surface reaction CH2CHCHCH2_ads → CH2CHCHCH_ads + H_ads on single-crystal Rh(100) | rev-vdW-DF2 | C-H bond length in the transition state (breaking bond) 1.62 Å | magnitude of the imaginary frequency at the transition state in the rigid-slab approximation 791 cm⁻¹ | net atomic Bader charges summed over the adsorbate in the transition state -0.25 e | ZPE correction to the forward barrier -0.15 eV
CH3C(CH3)NC(CH2)NCH(CH2)CH2* → CH3C(CH2)NC(CH2)NCH(CH2)CH2* + H* on the Ni/Si-terminated NiSi(010) surface (lattice parameters b < a < c) | rev-vdW-DF2 | C-H bond length in the transition state (breaking bond) 1.54 Å | magnitude of the imaginary frequency at the transition state in the rigid-slab approximation 856 cm⁻¹ | net atomic Bader charges summed over the adsorbate in the transition state -2.40 e | ZPE correction to the forward barrier -0.15 eV
reaction Ru(Me-amd)2(CO)2* → Ru(CH3NC(CH3)NCH2)(Me-amd)(CO)2* + H* on Ru(10-15) precovered with 5.9 CO per nm², 1.69 nm² cell, Me-amd: N,N'-dimethylacetamidinate | rev-vdW-DF2 | C-H bond length in the transition state (breaking bond) 1.59 Å | magnitude of the imaginary frequency at the transition state in the rigid-slab approximation 940 cm⁻¹ | net atomic Bader charges summed over the adsorbate in the transition state -0.75 e | ZPE correction to the forward barrier -0.16 eV